First-principles data

| formula | case | method | remark | ²⁹Si isotropic hyperfine coupling constant [MHz] | b(²⁹Si) (A∥ = a + 2b) [MHz] |
|---|---|---|---|---|---|
| 4H-SiC | silicon-site germanium complexed with silicon-site vanadium, 4H polytype, charge 0, spin 1/2, on the hexagonal site of Si and the quasi-cubic site of Si, about Cs symmetry, nucleus: Si with 4 C at 1.87 to 1.89 Å, 3.05 Å from the atom with the most spin, mean of 2 alike | r2SCAN on HSE06 geometries | the isotropic part lacks core polarization | -33.5 | -1.62 |